DFT results

1. low-density a-InGaZnO4 (ρ = 5.53 g/cm³), Ga atom (bonded to 5 O; 2.92 Å from the defect) at interstitial H (charge -1; as H on metal; nearest metals Zn at 1.7 Å, Ga at 1.8 Å, Zn at 2.2 Å, Ga at 2.9 Å and Ga at 3.1 Å): DFT (r2SCAN) (remark: not checked against measurements; a learned potential made the glass; usually not the lowest form at this charge; without the cell's charged background, about 0.2 eV higher per unit of positive charge; with the core hole its sign may differ) initial-state Ga 1s core-level binding energy shift relative to the Ga average in the defect-free film -0.32 eV, change in the atom's initial-state Ga 1s binding energy on introducing the defect -0.17 eV